Simulation summary

formula  case  functional  remark  result
amorphous Ga2O3  72 Ga atoms, defect-free, quenched sample 1  HSE06 on r²SCAN geometries  such values missed their lab check; a learned potential made the glass  mean size of the quadrupole coupling C_Q of ⁷¹Ga (over all) 16.6 MHz; mean size of the quadrupole coupling C_Q of ⁷¹Ga (over the 33 bonded to 4 O) 17.4 MHz; mean size of the quadrupole coupling C_Q of ⁷¹Ga (over the 34 bonded to 5 O) 16.2 MHz; mean size of the quadrupole coupling C_Q of ⁷¹Ga (over the 5 bonded to 6 O) 14.8 MHz
amorphous InGaZnO4 (cooled at 270 K/ps)  24 Ga atoms, defect-free, quenched sample 5  r²SCAN with semicore states  such values missed their lab check; a learned potential made the glass  mean size of the quadrupole coupling C_Q of ⁷¹Ga (over all) 20.8 MHz; mean size of the quadrupole coupling C_Q of ⁷¹Ga (over the 16 bonded to 4 O) 20.0 MHz; mean size of the quadrupole coupling C_Q of ⁷¹Ga (over the 8 bonded to 5 O) 22.3 MHz
amorphous GaZnO_x (Ga/Zn = 2/1)  48 Ga atoms, defect-free, melt-quenched sample 1  LAK on r²SCAN geometries  such values missed their lab check; a learned potential made the glass  mean size of the quadrupole coupling C_Q of ⁷¹Ga (over all) 15.1 MHz; mean size of the quadrupole coupling C_Q of ⁷¹Ga (over the 37 bonded to 4 O) 15.3 MHz; mean size of the quadrupole coupling C_Q of ⁷¹Ga (over the 11 bonded to 5 O) 14.2 MHz